DFT results

We ran DFT (r2SCAN) on boron at the Σ7 (321)[-111] symmetric tilt grain boundary in fcc rhodium (solute concentration at the boundary of 1 atom/0.81 nm²) (remark: not checked against measurements; the host has moments that may be an artifact) and found that its free-surface segregation energy from an interstitial site in bulk Rh (negative if bound) (solute at its most stable site on either fracture surface) is -0.93 eV.